Calculated properties

tetragonal Y₂Be₂ZrO₇ (yttrium beryllium zirconium oxide) (space group P-42₁m) by r²SCAN => net magnetic moment 0.00 μB/atom